Calculated properties

r2SCAN+rVV10 run on fluorinated bixbyite In2O3(111) with 3.4 F/nm², ligand transfer F* + SiCl2(CH3)2 → Cl* + SiFCl(CH3)2, which hands Cl to a top In atom (originally bonded to 3 O and 3 F), 1.78 nm^2 surface supercell (remark: not checked against measurements) finished: energy of the most strongly bound state found (relative to the separated reactants) = -2.00 eV, reaction energy (from the most strongly bound state found to the separated products) = 0.92 eV
HSE06 on r2SCAN geometries run on amorphous In-Ga-Zn oxide (In:Ga:Zn = 2:1:3), O atom (bonded to 1 In, 1 Ga and 2 Zn; 3.95 Å from the defect) at an O vacancy (charge +2; the missing O was bonded to 3 In and 1 Zn; nearest metals In at 2.1 Å, In at 2.4 Å, In at 2.7 Å, Zn at 2.8 Å and Zn at 3.4 Å) (remark: such values missed their lab check; a learned potential made the glass; includes a lasting rearrangement of the glass) finished: quadrupole coupling C_Q of ¹⁷O = 1.84 MHz
G0W0@ωB97X-D3(BJ)//ωB97X-D3(BJ) run on gaseous MoCpMe(CO)3, name: tricarbonyl(cyclopentadienyl)(methyl)molybdenum (remark: not checked against measurements) finished: binding energy of occupied level 7 (counted from the highest, with levels of like energy grouped) = 14.2 eV, binding energy of occupied level 8 (counted from the highest, with levels of like energy grouped) = 14.4 eV, binding energy of occupied level 9 (counted from the highest, with levels of like energy grouped) = 14.7 eV, binding energy of occupied level 10 (counted from the highest, with levels of like energy grouped) = 15.1 eV, binding energy of occupied level 11 (counted from the highest, with levels of like energy grouped) = 15.3 eV, binding energy of occupied level 12 (counted from the highest, with levels of like energy grouped) = 15.7 eV
DFT (r2SCAN) run on amorphous In-Ga-Zn oxide (In:Ga:Zn = 1:4:1), H atom (of a hydroxyl; nearest O at 0.983 and 1.90 Å; its O has Ga at 2.03 Å (which has 5 O), Ga at 2.06 Å (5 O), In at 2.49 Å (5 O)) at interstitial H (charge -1; as a hydroxyl; nearest metals Ga at 2.4 Å, Ga at 2.5 Å, Ga at 2.6 Å, Ga at 3.0 Å and In at 3.1 Å) (remark: such values missed their lab check, which had only other elements; a learned potential made the glass; metals trap two of the electrons, and in HSE06 such forms are almost never as stable as charge +1) finished: quadrupole coupling C_Q of ²H = 0.237 MHz, field-gradient asymmetry η = 0.06
RPBE//r2SCAN+rVV10 run on bulk CuO in P21/c, etch reaction CuO(s) + 2 HCl(g) + NH3(g) → CuCl2(NH3)(g) + H2O(g) (remark: only r2SCAN+rVV10 has a lab check's verdict; r2SCAN+rVV10 distorts this crystal's cell) finished: overall reaction energy per atom removed = -1.34 eV
r2SCAN with a full core hole run on amorphous InGaO_x (In/Ga = 3/1), O atom (neighbours In at 2.14 Å (which has 5 O), In at 2.17 Å (6 O), In at 2.26 Å (6 O), In at 2.40 Å (6 O)), undefected host, quenched structure no. 4, broadening width 1 eV, energies corrected to reproduce the experimental peak in ZnO (remark: such values missed their lab check; a learned potential made the glass) finished: onset of the O K-edge absorption (where the cross-section reaches 0.25 Mb) = 531.56 eV, centroid of the O K-edge absorption (over 528 to 548 eV) = 537.94 eV, peak energy of the O K-edge absorption (1st of 2 peaks) = 533.3 eV, peak energy of the O K-edge absorption (2nd of 2 peaks) = 537.2 eV
hybrid DFT (HSE06) run on near-interface Zn_Hf in an a-HfO2/a-In3GaZn2O8 stack, 7-coordinated site (all O) in amorphous HfO2, 2.5 Å away from interface 2 (remark: one site in one model; a metastable level; this method missed its lab check) finished: vertical level above valence band of amorphous In3GaZn2O8 (charge -1 to -2) = 2.40 eV, relaxation energy after the vertical transition (charge -1 to -2) = 1.37 eV, mass-weighted displacement ΔQ between the charge states (-1/-2) = 5.1 amu^½ Å
LAK on r2SCAN geometries run on amorphous InGaO_x (In/Ga = 2/1), O atom (bonded to 3 In; to 3 In and 1 Ga without the defect; 2.27 Å from the defect) at an O vacancy (charge +2; the missing O was bonded to 4 In; nearest metals In at 2.1 Å, In at 2.2 Å, In at 2.4 Å, In at 2.7 Å and In at 3.2 Å) (remark: such values missed their lab check; a learned potential made the glass) finished: quadrupole coupling C_Q of ¹⁷O = 3.05 MHz
optB88-vdW//rev-vdW-DF2 run on reaction CH3C(CH2)CH2* → tmm* + H* on Al-terminated NiAl(100), tmm: trimethylenemethane (remark: not checked against measurements) finished: reaction energy (each species adsorbed separately) = -0.65 eV
DFT (r2SCAN) run on amorphous 3:2:1 indium-gallium-zinc oxide, O atom (bonded to 3 In and 1 Ga; 3.75 Å from the defect) at interstitial H (charge -1; as H on metal; nearest metals In at 1.8 Å, In at 2.2 Å, Zn at 2.8 Å, In at 3.2 Å and Ga at 3.4 Å) (remark: not checked against measurements; a learned potential made the glass; usually not the lowest form at this charge; without the cell's charged background, about 0.2 eV higher per unit of positive charge; with the core hole its sign may differ) finished: initial-state O 1s binding-energy shift (relative to its element's mean in the defect-free film) = 0.08 eV, initial-state O 1s binding-energy shift (relative to the same atom without the defect) = -0.16 eV
DFT (r2SCAN) run on rutile tin dioxide, substitutional nickel impurity at the tin site (Ni_Sn), net magnetization 0 μB (q = 0), 1 μB (q = -1), metastable geometry for q = -1 (remark: such values missed their lab check) finished: relaxation energy (charge 0, from the geometry of charge -1) = 0.74 eV, Huang Rhys factor (charge 0, from the geometry of charge -1) = 14, effective phonon energy (charge 0, along the 0/-1 configuration coordinate) = 45 meV, relaxation energy (charge -1, from the geometry of charge 0) = 0.79 eV, Huang Rhys factor (charge -1, from the geometry of charge 0) = 15, effective phonon energy (charge -1, along the 0/-1 configuration coordinate) = 46 meV
r2SCAN+rVV10 run on bilayer of H-MoSeTe (Se-Mo-Te from the bottom) in AbA CaC stacking, anion positions in capital letters, lowest atomic plane first (remark: not checked against measurements) finished: valence band maximum relative to the vacuum above (at K) = -4.273 eV, share of the valence band maximum on layer 1 from the bottom = 99 %, share of the valence band maximum on layer 2 from the bottom = 1 %, conduction band minimum relative to the vacuum above (at K) = -3.573 eV, share of the conduction band minimum on layer 1 from the bottom = 0.00 %, share of the conduction band minimum on layer 2 from the bottom = 100 %
PBE0-D3(BJ)/SMD//B3LYP-D4 with 12 explicit outer waters run on binding of neutral C2H2O4 to [Pt(OH)4(H2O)2] in water yielding [Pt(C2O4)(OH)2(H2O)2] and 2 H2O, ligand, in any protonation state: oxalate (remark: not checked against measurements, and ωB97M-V/SMD's mean absolute error on binding constants is 2.5 log units) finished: log10 of the equilibrium constant at 25 °C = 8.5
RPBE//r2SCAN+rVV10 run on bare monoclinic ZrO2(-111), reaction Ti(OiPr)4 → Ti(OiPr)3* + OiPr* (dissociative adsorption), 1.33 nm² cell (remark: not checked against measurements) finished: adsorption energy before reaction (negative if bound) = -0.23 eV, reaction energy (from the separated reactants to the product) = -0.04 eV, reaction energy (from the separated reactants to the product, at the best site found) = -0.02 eV
r2SCAN-D4//ωB97X-D3(BJ) run on the gas-phase dissociative ionization e⁻ + PMe2(tBu) → PMe2⁺ + tBu + 2 e⁻ (remark: not checked against measurements) finished: thermochemical threshold energy at 0 K = 10.45 eV
r2SCAN+rVV10 run on Ir(100) surface carrying 3.4 adsorbed nitrogen atoms per nm², with no termination before adsorption, reaction 1/2 N2(g) → N(surface), 1.18 nm^2 surface supercell (remark: this method missed its lab check; a rebuilt layer, which a real surface needn't reach) finished: mean reaction energy (from zero up to this coverage) = -0.38 eV, mean reaction energy (from 0.9 per nm² up to this coverage) = -0.41 eV